Within r2SCAN+rVV10, a Hf atom (bonded to 4 Cl, and to 2 O of the surface) of intact adsorbed HfCl4 on clean amorphous Al2O3 surface (surface coverage 0.90 nm⁻²) (remark: one small patch, and a learned potential made the glass; at best metastable, as a reacted form is lower) is found to have a distance from Hf to its nearest bonded Cl neighbour of 2.35 Å, a longest Hf–Cl bond length of 2.58 Å, a shortest Hf–O_surf bond distance of 2.13 Å, a max. Hf-O bond length (adsorbate-substrate) of 2.14 Å and a Δz above the uppermost heavy atom of the adsorbate-free surface of 1.5 Å. A Hf atom (in Cl3Hf; bonded to 3 Cl, and to N of the surface) of the adsorbed product of the step HfCl4 → HfCl3* + Cl* on bare TiN(100) (coverage 0.86 per nm²) was studied in r2SCAN+rVV10 (remark: the program warned about the relaxation's electronic state; the product may have lower forms), where its distance from Hf to its nearest bonded Cl neighbour equals 2.36 Å, its longest Hf–Cl bond length equals 2.39 Å, its adsorbate–surface Hf–N bond length equals 2.02 Å and its Δz above the uppermost heavy atom of the adsorbate-free surface equals 2.1 Å.